First-principles data

[HSE] monoclinic C3H6N4O5 (space group P2_1/c, monoclinic): calculated band gap Eg = 5.18 eV
[HSE] tetragonal Be2 Cu1 Ga1 S4 (space group I-42m, tetragonal): calculated band gap Eg = 3.41 eV
[HSE] CuIrO4 (space group I41md): calculated band gap Eg = 0.90 eV
[HSE] Rb2InTiI6 (space group P-1): calculated band gap Eg = 1.71 eV
[HSE] orthorhombic As1 Be1 H1 (space group Pmc2_1, orthorhombic): calculated band gap Eg = 0.84 eV
[HSE] orthorhombic Ba5 Nb2 O10 (space group Cmc2_1, orthorhombic): calculated band gap Eg = 4.17 eV
[HSE] triclinic C16H24N6O10 (space group P-1, triclinic): calculated band gap Eg = 2.14 eV
[HSE] Cs4ZnGe2O7 (space group P-1): calculated band gap Eg = 4.02 eV
[r²SCAN] triclinic Rb2B10O14(OH)4·H2O (space group P-1, triclinic): calculated band gap Eg = 6.58 eV
[HSE] monoclinic As2 Mg1 Ni1 O7 (space group P2_1/c, monoclinic): calculated band gap Eg = 4.73 eV
[HSE] orthorhombic Al1 Li3 O4 Rb2 (space group Ibam, orthorhombic): calculated band gap Eg = 5.73 eV
[HSE] monoclinic Mg1 P1 S1 Se2 (space group C2/m, monoclinic): calculated band gap Eg = 3.13 eV
[HSE] PbCdIn2Br6 (space group P4mm): calculated band gap Eg = 3.00 eV
[HSE] tetragonal Cu2 K1 O4 Y1 (space group P4/mmm, tetragonal): calculated band gap Eg = 2.42 eV
[HSE] monoclinic Ce1 Cl2 Se2 (space group C2/m, monoclinic): calculated band gap Eg = 1.26 eV
[HSE] tetragonal Ni3 Pd5 (space group P4/mmm, tetragonal): calculated band gap Eg = 0.00 eV
[r²SCAN] γ-LiAlSiO4: calculated band gap Eg = 5.90 eV
[HSE] orthorhombic I1 Te2 W1 (space group Pmmn, orthorhombic): calculated band gap Eg = 0.00 eV
[r²SCAN] orthorhombic Li1 Sc1 Si2 Sr2 (space group Ibam, orthorhombic): calculated band gap Eg = 0.42 eV
[r²SCAN+rVV10] SnSb2Te4 (space group R-3m): calculated band gap Eg = 0.34 eV
[HSE] Ba2YMoO6 (space group P21/c): calculated band gap Eg = 1.08 eV
[HSE] orthorhombic Cs5 O4 Sc1 (space group Pmmn, orthorhombic): calculated band gap Eg = 2.94 eV
[HSE] trigonal Bi2 Cs2 Ga2 O7 (space group P-3m1, trigonal): calculated band gap Eg = 4.64 eV
[r²SCAN] rhombohedral Na2 Pb2 Pd3 (space group R-3m, rhombohedral): calculated band gap Eg = 0.00 eV